## Sr3Cu2(CN2)N2 in C2
r²SCAN results
calculated band gap: 0.6 eV

## NaSr2N in P-3m1
r²SCAN results
volume: 32 Å³ per atom

## AgMgCl3 in Cmcm
r²SCAN results
electronic permittivity: 3.47
lowest optical vibration: 42 cm⁻¹
highest vibration at Γ, with the longitudinal shift: 371 cm⁻¹
frequency of Ag in step with its own copies: 67 cm⁻¹

## NaSbP2Se6 in R3
r2SCAN+rVV10 results
energy of formation: -0.4 eV per atom

## Ga4Al6Sn in I4/mmm
r²SCAN results
volume: 18 Å³ per atom

## GdIrBeH2 in P63/mmc
r²SCAN results
density: 10.04 g/cm³
energy above competing phases: 86 meV/atom
cohesive energy: 4.53 eV/atom
states at Fermi level: 0.33 per eV per atom

## SrHgTi2O6 in P42/nmc
r2SCAN with independent particles and HSE06's gap results
electronic permittivity by independent particles: 5.86
Abbe number: 13.5
spread of the onset of absorption between polarisations: 0.42 eV
limiting solar efficiency of a film 500 nm thick: 2.6 %
absorption coefficient at 589 nm: 0.00 per μm

## SrCdGe2O6 in R3
r²SCAN results
mean electron mass: 0.29 electron masses